[PBEsol] CaPb2Zr3O9 in P4mm: orientationally averaged effective hole mass (harmonic average) = 0.833 m_e
[PBEsol] YScIn2N4 in Pm: orientationally averaged effective hole mass (harmonic average) = 0.645 m_e
[GLLB-SC] K2CuBiBr6 in Fm-3m, no. 225, at 2 GPa: orientationally averaged effective hole mass (harmonic average) = 0.418 m_e
[PBE] thortveitite-type indium digermanate, +3.6% shear strain between [100] and [010]: orientationally averaged effective hole mass (harmonic average) = 1.298 m_e
[LDA] MgCd4ZnTe6 in Cm, no. 8, +1% biaxial strain in the (001) plane, other dimensions held: orientationally averaged effective hole mass (harmonic average) = 0.165 m_e
[PBEsol] ordered ScIn0.5Ga0.5S3 in Cm, no. 8, +2% biaxial strain in the (001) plane, other dimensions held: orientationally averaged effective hole mass (harmonic average) = 0.667 m_e, E(ε) − E(0) = 5.539 meV per atom, average of the two in-plane principal stresses (tension taken as positive) = 2.152 GPa
[PBEsol] BaSc2ZrO6 in I-42m, no. 121: orientationally averaged effective hole mass (harmonic average) = 1.103 m_e
[GLLB-SC] 6H-zinc monosulfide in P6_3mc, no. 186, -4.5% biaxial strain in the (0001) plane: orientationally averaged effective hole mass (harmonic average) = 0.479 m_e; vs lab value: unstrained ZnS (phase not stated): hole mass = 0.59 m_e
[PBEsol+U] BaCaHf2O6 in Fm-3m, on the lattice of BaCaTi2O6: orientationally averaged effective hole mass (harmonic average) = 0.539 m_e
[mBJ] Ga3Al3As5Sb in Cm, no. 8, +1% biaxial strain in the (001) plane: orientationally averaged effective hole mass (harmonic average) = 0.243 m_e
[LDA] 2H-molybdenum(IV) telluride, +3.6% uniaxial strain along [1-100], other dimensions held: orientationally averaged effective hole mass (harmonic average) = 1.294 m_e, E(ε) − E(0) = 12.21 meV per atom, uniaxial normal stress (compression negative) = 4.433 GPa
[LDA] ordered Cd0.5Zn0.5Se0.5Te0.5 in P3m1, no. 156, +2.25% biaxial strain in the (11-20) plane: orientationally averaged effective hole mass (harmonic average) = 0.154 m_e, E(ε) − E(0) = 7.556 meV per atom, average of the two in-plane principal stresses (tension taken as positive) = 1.958 GPa
[GLLB-SC] ordered Mg0.25Cd0.5Zn0.25Te in Pm, no. 6, at 6 GPa: orientationally averaged effective hole mass (harmonic average) = 0.298 m_e
[LAK] ordered LiTa0.5Nb0.5O3 in R3, no. 146, +2.4% biaxial strain in the (0001) plane: orientationally averaged effective hole mass (harmonic average) = 2.209 m_e, E(ε) − E(0) = 7.289 meV per atom, average of the two in-plane principal stresses (tension taken as positive) = 5.023 GPa
[PBEsol] vacancy-ordered double perovskite cesium hexachloroplatinate(IV) in Fm-3m, no. 225, -0.5% uniaxial strain along [111]: orientationally averaged effective hole mass (harmonic average) = 3.273 m_e, E(ε) − E(0) = 0.067 meV per atom, uniaxial normal stress (compression negative) = -0.091 GPa
[PBE+D3(BJ)] ordered W0.5Mo0.5SSe in P-6m2, no. 187, +1.5% uniaxial strain along [1-100], other dimensions held: orientationally averaged effective hole mass (harmonic average) = 0.727 m_e, E(ε) − E(0) = 2.747 meV per atom, uniaxial normal stress (compression negative) = 3.112 GPa
[r2SCAN] indium gallium zinc oxide in R3m, no. 160, +0.75% biaxial strain in the (0001) plane (remark: doubtful): orientationally averaged effective hole mass (harmonic average) = 1.207 m_e
[rev-vdW-DF2] Pb2Cd3S4Se in Imm2, no. 44, +1.5% biaxial strain in the (001) plane: orientationally averaged effective hole mass (harmonic average) = 0.913 m_e
[PBEsol] Tl3B2Ta2NbO12 in Amm2, no. 38, on the lattice of K3B2Ta2NbO12: orientationally averaged effective hole mass (harmonic average) = 1.040 m_e
[PBE] MgZn5O6 in P3m1, no. 156, -0.8% biaxial strain in the (10-10) plane (remark: doubtful: the differences between the cells may be largely numerical noise or rounding): orientationally averaged effective hole mass (harmonic average) = 0.602 m_e
[PBE+D3(BJ)] ordered Hf0.5Zr0.5I4 in P2, no. 3: orientationally averaged effective hole mass (harmonic average) = 0.637 m_e
[rSCAN] SnGe2SiO8 in Pm, -1.5% uniaxial strain along [010]: orientationally averaged effective hole mass (harmonic average) = 1.388 m_e
[PBE] Ba2ScTaO6 in P4/mmm, -3.6% biaxial strain in the (001) plane (remark: doubtful): orientationally averaged effective hole mass (harmonic average) = 1.587 m_e
[r2SCAN+rVV10] Sn3N4 in I-43d (remark: doubtful): orientationally averaged effective hole mass (harmonic average) = 1.023 m_e